DFT results

Si substituting for Ti at the metastable form of the coincidence interface of C54 TiSi2(001) with N-terminated TiN(111), a single antisite atom per 1.38 nm², 7:19 in-plane cell ratio, misoriented by 4.2°, TiN strained -3.1%/-3.6%, shortest axis taken as a and longest as c by r2SCAN (remark: not checked against measurements; an idealized interface, with no sites tried inside the TiN; the clean interface may be only metastable) => solute binding energy at the most stable site relative to a substitutional site in bulk TiSi<sub>2</sub>, negative if bound -2.52 eV
reaction Re(O)H(g) + e⁻ → ReH⁺(g) + O(g) + 2e⁻ by CCSD(T)//ωB97X-D3(BJ) (remark: not checked against measurements; a large triples correction; includes a large, rough spin-orbit shift; a ground state's spin is unsure) => 0 K thermochemical threshold energy 13.72 eV
the gas-phase ligand exchange Ni(CH2CHCH2)Cp + SiH2Cl2 → NiCpCl + SiH2ClCH2CHCH2 by ωB97X-D3(BJ) => length of the reacting Ni–C bond in the first reactant 1.94 Å, first-reactant Mayer bond order for the Ni–C bond that undergoes reaction 1.96, Hirshfeld stockholder charge of the first reactant's nickel atom 0.10 e, Si–Cl interatomic distance for the bond undergoing reaction in the second reactant 2.04 Å, Mayer bond order in reactant 2 of the Si–Cl bond involved in the reaction 1.18, Hirshfeld partial charge on the Si atom of the second reactant 0.35 e
amorphous Ga<sub>2</sub>O<sub>3</sub> (a-Ga<sub>2</sub>O<sub>3</sub>), Ga atom (bonded to 5 O at 1.83 to 2.11 Å), defect-free, melt-quenched sample 2 by r²SCAN with semicore states (remark: such values missed their lab check; a learned potential made the glass) => C_Q(⁷¹Ga) 14.0 MHz
aqueous Si-N bond scission in Si(NH<sub>2</sub>)<sub>2</sub>F-NH<sub>2</sub> (a cluster representing silicon nitride) by HF in the presence of H<sub>3</sub>O⁺, associative alternative to the most favorable pathway found, 1 M etchant as a preformed complex, 3 added explicit waters by PBE0-D3(BJ)/SMD//B3LYP-D4 (remark: this method missed its lab check; ωB97M-V's Si-N barriers are far below those from measured etch rates) => ΔG‡ at 25 °C (maximum rise in G from the reactants or any prior minimum) 57.0 kJ mol⁻¹
CH<sub>3</sub>CH(CH<sub>3</sub>)O/Ru(0001) adsorption system by rev-vdW-DF2 (remark: this method missed its lab check) => formation energy relative to CH<sub>4</sub>(g), H<sub>2</sub>O(g) and H<sub>2</sub>(g) 1.05 eV
reduced-density amorphous InGaZnO<sub>4</sub> (ρ = 5.53 g cm⁻³), O atom (bonded to 3 In and 1 Zn; 3.71 Å from the defect) at an O vacancy (charge 0; the missing O was bonded to 3 In and 1 Ga; nearest metals In at 2.2 Å, Ga at 2.2 Å, In at 2.4 Å, In at 2.8 Å and In at 3.0 Å) by r2SCAN (remark: such values missed their lab check; a learned potential made the glass) => electric quadrupole coupling constant C_Q of the O-17 nucleus -1.47 MHz, asymmetry η<sub>Q</sub> of the quadrupole coupling tensor 0.15
AlN (aluminum nitride), substitutional arsenic impurity at the nitrogen site (AsN), charge +1, spin 1/2, about C3v symmetry, nucleus: Al with 3 N at 1.85 to 1.86 Å and 1 As at 2.47 Å, 2.47 Å from the atom with the most spin by HSE06 (remark: the isotropic part lacks core polarization) => smallest-magnitude principal value of the ²⁷Al hyperfine tensor -15.0 MHz, intermediate-magnitude principal component of A(²⁷Al) -41.4 MHz, largest-magnitude principal value of the ²⁷Al hyperfine tensor -41.4 MHz
gaseous Mo(allyl)(CO)⁺, quintet, cation of: (allyl)(carbonyl)molybdenum by B2GP-PLYP-D3(BJ)//ωB97X-D3(BJ) (remark: a ground state's spin is unsure) => ΔE<sub>elec</sub>(triplet − quintet) -0.03 eV
gas-phase ion-pair formation e⁻ + GeCl2(NCMe) → GeCl(NCMe)⁺ + Cl⁻ + e⁻, NCMe: acetonitrile by CCSD(T)//ωB97X-D3(BJ) (remark: not checked against measurements) => 0 K thermochemical threshold energy 6.54 eV
Cu substituting for Rh at the Σ3 (112)[1-10] symmetric tilt grain boundary in RhAl with the CsCl structure, Γ = 1/0.87 atoms/nm² by RPBE (remark: not checked against measurements) => ΔW<sub>sep</sub> per solute atom (Rice-Wang), solute at the most stable site of either fracture surface, negative for embrittlement -0.43 eV
cubic yttrium(III) oxide, oxygen vacancy (VO), charge -1, spin 1/2, about C1 symmetry, nucleus: O with 4 Y at 2.24 to 2.30 Å, 4.32 Å from the atom with the most spin by PBEsol on HSE06 geometries => isotropic ¹⁷O HFCC -6.54 MHz, electron–nuclear dipolar coupling constant T for ¹⁷O (A∥ = A<sub>iso</sub> + 2T) -1.54 MHz, ¹⁷O quadrupole coupling constant -0.76 MHz, integrated spin magnetization in the atom's Voronoi volume 0.032 electrons
gas-phase dissociative ionization e⁻ + NbO(OMe)3 → Nb(OMe)3⁺ + O + 2 e⁻ by r²SCAN-D4//ωB97X-D3(BJ) (remark: not checked against measurements) => 0 K thermochemical threshold energy 13.43 eV
OH-functionalized amorphous SiO<sub>2</sub> at 4.1 OH/nm², etch step (*O)SiF3 + H2O(g) + H2O(g) → *OH + H2O(g) + SiF3(OH)(g) (H2O breaking the last Si-O back bond, with a second H2O as the proton's relay; once the site has reacted with 2 HF), reacting Si initially has nearest neighbors F at 1.56, 1.57 and 1.57 Å and O at 1.60 Å and loses its bond to the one at 1.60 Å, 1.45 nm² cell by r²SCAN+rVV10 (remark: this method missed its lab check on barriers; one patch of a glass that a learned potential made; one site of one small amorphous model; the surface is metastable, as it has a lower form) => barrier height ΔE‡ above the adsorbed pre-reaction complex 0.72 eV, ΔE‡ measured from the separated reactants -0.62 eV, reverse barrier height measured from the adsorbed product state 0.27 eV, overall activation energy (maximum energy rise from any state to any later state, desorption included) 1.49 eV
nitrided SiO<sub>2</sub> film on the polar 4H-SiC surfaces, O atom (bonded to 2 Si at 1.61 to 1.62 Å with an angle of 144°; 4.7 Å from the defect's centre; 3.2 Å into the amorphous SiO2 from the interface at the Si face (0001) of 4H-SiC) at an O vacancy (charge 0; 5.4 Å into the amorphous SiO2 from the interface at the Si face (0001) of 4H-SiC) in a stack by HSE06 ΔSCF (remark: atoms' shifts narrowly missed their lab check; one small model of the interface) => O 1s binding energy shift relative to the average inside the defect-free amorphous SiO<sub>2</sub> -0.19 eV
Ru_W defect in a free-standing 2H-WSe<sub>2</sub> monolayer by dielectric-dependent range-separated hybrid r²SCAN (remark: such values missed their lab check) => trap level E<sub>t</sub> − E<sub>v</sub> (0/+) 0.95 eV, trap depth E<sub>c</sub> − E<sub>t</sub> (0/+) 1.63 eV, (+1/0) charge transition level relative to the vacuum level -4.82 eV, trap level E<sub>t</sub> − E<sub>v</sub> (−/0) 2.09 eV, trap depth E<sub>c</sub> − E<sub>t</sub> (−/0) 0.49 eV, (0/-1) charge transition level relative to the vacuum level -3.68 eV